Simulation summary

As1 Sc2 Te1 (space group R-3m) was studied in DFT-r2SCAN (remark: without LO-TO splitting), where its maximum zone-center phonon frequency (no LO-TO splitting) equals 251 cm⁻¹.